elemental silicon (Si), (Al$_\text{Si}$–C$_\text{i}$) defect complex, charge -1, atom: C with 3 Si at 1.76 to 1.80 Å, part of the defect by HSE06 ΔSCF on r²SCAN geometries (remark: such values missed their lab check; one k-point can split like atoms by about 0.3 eV) => C 1s binding energy minus that of carbon substituting for silicon in charge state 0 -3.01 eV
surface-hydroxylated m-HfO$_2$(-111) (2.3 OH_t and 2.3 OH_br per nm²), C atom (bonded to 2 O and C) of intact adsorbed acetic acid, surface coverage 0.76 nm⁻² by r²SCAN ΔSCF on r²SCAN+rVV10 geometries (remark: not checked against measurements; at best metastable, as a reacted form is lower; less sure, as electrons probably drifted into a level that the hole pulls down) => ΔBE(C 1s) vs. C bonded to 2 O and C in AcOH(g) -0.94 eV, C 1s BE shift due to final-state effects (ref. C bound to 2 O and C in AcOH vapour) -1.80 eV
bare TiO$_2$ anatase (101) surface, C atom (in C2H6N; bonded to 3 H and N; one of 2 alike) of the adsorbed product of the step SiMe3(NMe2) → SiMe3* + NMe2*, surface coverage 0.86 nm⁻² by r²SCAN ΔSCF on r²SCAN+rVV10 geometries (remark: not checked against measurements; the product may have lower forms) => ΔBE(C 1s) vs. C bonded to 3 H and 1 N in Me3SiNMe2(g) -0.63 eV, initial-state contribution to the C 1s core-level shift relative to C bonded to 3 H and N in gas-phase SiMe3(NMe2) 0.82 eV, relaxation contribution to the C 1s XPS chemical shift (referenced to C with 3 H and one N as bonded neighbors in TMSDMA vapor) -1.45 eV
OH-terminated α-cristobalite SiO$_2$(101) bearing 4.9 single Si–OH groups per square nanometer, C atom (in C2H7HfO2S; bonded to 3 H and O; one of 2 alike) of the adsorbed product of the step O-Hf(OMe)3* + H2S → O-Hf(OMe)2(SH)* + MeOH (earlier: Hf(OMe)4 monomer binds at O-H and loses OMe as MeOH), surface coverage 0.61 nm⁻² by r²SCAN ΔSCF on r²SCAN+rVV10 geometries (remark: not checked against measurements; the product may have lower forms) => C 1s binding energy shift relative to C bonded to 3 H and O in gas-phase Hf(OMe)4 -0.13 eV, initial-state part of the C 1s shift (relative to C bonded to 3 H and O in gaseous Hf(OMe)4) 0.65 eV, final-state (screening) part of the C 1s shift (relative to C bonded to 3 H and O in gaseous Hf(OMe)4) -0.78 eV